First-principles data

| Compound | Space group | Case | Method | Result |
|---|---|---|---|---|
| LiTlBr4 | C2/m | - | DFT (LDA) | polycrystalline shear modulus in the Voigt-Reuss-Hill approximation 11.17 GPa; polycrystalline Young's modulus (Hill) 28.79 GPa; highest Γ-point phonon frequency of the simulation cell 297.5 cm^-1; Poisson's ratio (Voigt–Reuss–Hill average) 0.289 |
| Ba2H2O2BrCl | P3m1 | 1 + 1 superlattice | DFT-PBEsol | polycrystalline shear modulus in the Voigt-Reuss-Hill approximation 9.69 GPa; polycrystalline Young's modulus (Hill) 26.44 GPa; highest Γ-point phonon frequency of the simulation cell 3645 cm^-1; Poisson's ratio (Voigt–Reuss–Hill average) 0.364; longitudinal sound speed in the polycrystalline material 3.367 km/s; vt (polycrystal) 1.555 km/s |
| Cu2Ir4TiZr | P4/mmm | superlattice period 1 + 1 | PET-OMat-S (machine-learned potential) | polycrystalline shear modulus in the Voigt-Reuss-Hill approximation 97.24 GPa; polycrystalline Young's modulus (Hill) 254.1 GPa; c11 314.8 GPa; c12 151.8 GPa; c13 185.3 GPa; c33 295.5 GPa |
| NiRh2ScC | P4/mmm | - | SevenNet-0 (machine-learned potential) | polycrystalline shear modulus in the Voigt-Reuss-Hill approximation 36.26 GPa; polycrystalline Young's modulus (Hill) 102.5 GPa; c11 287.6 GPa; c12 143.7 GPa; c13 152.8 GPa; c33 306.7 GPa |